First-principles data

W₃Nb₃C₂N₄ (space group Cm, monoclinic), (001) biaxial strain, ε_∥ = +2.25%, ε_⊥ = 0
functional: SevenNet-0 (machine-learned potential)
strain energy E_s: 19.02 meV/atom
mean in-plane stress σ_∥ (positive = tensile): 12.17 GPa

CdMnSe2 (space group R-3m)
functional: PBEsol
magnetic moment: 0.0 Bohr magnetons per atom

In₂SeS (space group Cm, monoclinic), Cm chemical order, 39% hetero-pairs
functional: r²SCAN+D3(BJ)
calculated energy gap: 0.9 eV

6H-MgRbF₃, (0001) biaxial strain, ε_∥ = +2.4%, ε_⊥ = 0
functional: PET-OMat-S (machine-learned potential)
strain energy E_s: 6.384 meV/atom
mean in-plane stress σ_∥ (positive = tensile): 2.760 GPa

LuAlO3 (space group C2/m)
functional: PBE
calculated energy gap: 4.2 eV

NbTa3Si4 (space group Pmmm)
functional: PBE
remark: doubtful: it includes the strain energy of another functional's geometry
heat of formation: -0.3 eV atom⁻¹

HgPbSSe (space group R3m, rhombohedral)
functional: LDA
heat of formation: -0.3 eV atom⁻¹

HfW2TiO8 (space group Cmmm), +1% uniaxial strain along [001]
functional: SevenNet-l3i5 (machine-learned potential)
remark: doubtful: it relaxed to a cell whose proportions differ from the given one's by over 8%
strain energy E_s: 0.862 meV/atom
longitudinal stress in uniaxial tension (+) or compression (−): 2.344 GPa